Computed values

Formula	Theory	Remark	Transition-state energy relative to the separately adsorbed reactants [eV]
*MoO$_{2}$I$_{2}$ + *B → *MoO$_{2}$I + *BI on Mo(110)	r²SCAN+rVV10//rev-vdW-DF2	the same calculation in rev-vdW-DF2 missed its lab check	1.16
reaction of adsorbed cyclo[C(C(C)(CH$_{3}$))CHCC(CH$_{2}$)CHCH] with adsorbed O to adsorbed cyclo[C(C(C)(CH$_{3}$))CCC(CH$_{2}$)CHCH] and OH on Ru(0001)	RPBE//rev-vdW-DF2	the barrier may be too low, as DFT didn't follow the whole path	1.81
*CH$_{2}$C + *O → *CHC + *OH on Ir(211)	rev-vdW-DF2	this method missed its lab check; a lower path, on which other bonds change too, may exist	1.64